r²SCAN gives Gd2ThMg (space group P4/mmm) a L* (CIELAB colour) of 83, a color coordinate a* of 0.00, a b* of 0.00 and a chroma C* of 1.
r²SCAN predicts that BaPd6Sb4 (space group P-6m2, hexagonal) has a L* (CIELAB colour) of 74, a color coordinate a* of 5, a b* of 7 and a chroma C* of 9.
r²SCAN gives La3Ge5 (space group P-62c) a L* (CIELAB colour) of 77, a color coordinate a* of 0.00, a b* of 4 and a chroma C* of 4.
r²SCAN predicts that CaMgRu2Ge2 (space group P4mm) has a L* (CIELAB colour) of 74, a color coordinate a* of 0.00, a b* of 5 and a chroma C* of 5.